We ran r²SCAN on a Zn atom (bonded to 4 O at 1.92 to 2.05 Å) in amorphous In-Zn-O with In:Zn = 1:3 (defect-free, melt-quenched sample 1) (remark: such values missed their lab check; a learned potential made the glass) and found that its ⁶⁷Zn C_Q is 17.3 MHz and its η_Q is 0.47.
We ran LAK on r²SCAN geometries on a Zn atom (bonded to 4 O; 1.80 Å from the defect) at an O vacancy (charge +2; the missing O was bonded to 2 Ga and 1 Zn; nearest metals Zn at 1.8 Å, Ga at 2.2 Å, Ga at 2.3 Å, Zn at 2.9 Å and Zn at 3.4 Å) in InGaZnO4 (amorphous) (remark: such values missed their lab check; a learned potential made the glass) and found that its ⁶⁷Zn C_Q is -17.1 MHz.
We ran LAK on r²SCAN geometries on a Zn atom (bonded to 4 O; to 5 O without the defect; 2.53 Å from the defect) at an O vacancy (charge +2; the missing O was bonded to 1 In, 1 Ga and 2 Zn; nearest metals Zn at 1.8 Å, In at 2.3 Å, Zn at 2.5 Å, Zn at 3.0 Å and Ga at 3.1 Å) in amorphous phase of In-Ga-Zn-O with 1:1:2 cation stoichiometry (remark: such values missed their lab check; a learned potential made the glass; includes a lasting rearrangement of the glass) and found that its ⁶⁷Zn C_Q is 35.6 MHz.
When a Zn atom (bonded to 4 O; 2.50 Å from the defect) at interstitial H (charge +1; as a hydroxyl; nearest metals Zn at 2.4 Å, Zn at 2.5 Å, In at 2.6 Å, Zn at 2.7 Å and Zn at 3.0 Å) in amorphous phase of In-Ga-Zn-O with 1:3:2 cation stoichiometry is calculated with HSE06 on r²SCAN geometries (remark: such values missed their lab check; a learned potential made the glass), the ⁶⁷Zn C_Q is -21.5 MHz.